DFT results

Formula & Space group & Case & Method & Result \\
\hline
Ti3Al2 & I4/mmm & (107) surface & DFT (r2SCAN) & surface energy 2.0 J/m² \\
rock-salt HfN & Fm-3m & - & the Boltzmann equation for a metal (r²SCAN, scaled by Ziman's formula, with PBEsol's spin-orbit correction) & phonon-limited resistivity at 77 K by Ziman's formula 2.36 μΩ cm \\